uncovered (111) face of rhodium, surface Rh atom (bonded to 9 Rh, and to C and Al of the adsorbate; 0.2 Å above the adsorbate-free surface's top heavy atom) beside reacted AlHMe2 (split into C2H6Al (on Rh) and H (on Rh)), θ = 1.01 nm⁻² / RPBE ΔSCF on r2SCAN+rVV10 geometries (remark: its lab check passed, but had no case like this; other products may be lower) / Rh 3d5/2 binding energy (referenced to the Fermi level, calibrated to one measured line): 307.17 eV / Rh 3d5/2 core-level shift with respect to the substrate line: -0.05 eV